Calculations on Ca16Al24Cr3O60(SO4) (space group No. 82) with r²SCAN yield a formation energy of -3.12 eV per atom.

With GGA-PBEsol, we obtain for beta-USi2 a formation energy of -0.32 eV per atom. When USi2 (phase not stated) is measured, the formation enthalpy is -31.2 kcal/mol (298 K).

With r2SCANh, we obtain for Mg32C15P (space group No. 229) a formation energy of 0.14 eV per atom.

With r²SCAN, we obtain for AgP2 (space group P21/c) a formation energy of -0.05 eV per atom. Experiment gives it a formation enthalpy of -10.7 kcal/mol, or -0.155 eV/atom (298 K).

Calculations on Cu3GeP7 (space group No. 11) with r²SCAN yield a formation energy of -0.14 eV per atom.

Calculations on pyrochlore Bi2Sn2O7 (space group Fd-3m) with r2SCAN+rVV10 yield a formation energy of -1.69 eV per atom.

With r²SCAN, we obtain for NaNdO2 (space group I41/amd) a formation energy of -2.87 eV per atom.

Calculations on MnGe (space group No. 191) with r²SCAN yield a formation energy of -0.10 eV per atom.

Calculations on Lu2TiO5 (space group No. 62) with r²SCAN yield a formation energy of -3.70 eV per atom.

With revTPSS, we obtain for La2Pt3Si (space group No. 25) a formation energy of -1.01 eV per atom.

With r²SCAN, we obtain for CsC2N5 (space group No. 15) a formation energy of 0.05 eV per atom.

With r2SCAN+rVV10, we obtain for AgIn2AsSe2 (space group No. 119) a formation energy of -0.44 eV per atom.